Calculated properties

Ir(hfac)(CO)2 adsorbed on Ir(211) precovered with 7.7 O per nm² (1.82 nm² cell, hfac: hexafluoroacetylacetonate) was studied in r2SCAN+rVV10//rev-vdW-DF2 (remark: the same calculation in rev-vdW-DF2 missed its lab check on clean surfaces), where its E_ads (negative if bound) equals -2.01 eV. SiCl4_ad on the mixed Co–Si termination of CoSi(100) already covered by Si adatoms at an areal density of 13.7 nm⁻² (1.17 nm² cell) was studied in r2SCAN+rVV10//rev-vdW-DF2 (remark: the same calculation in rev-vdW-DF2 missed its lab check on clean surfaces; the slab's lower magnetic state isn't used), where its E_ads (negative if bound) equals -0.45 eV.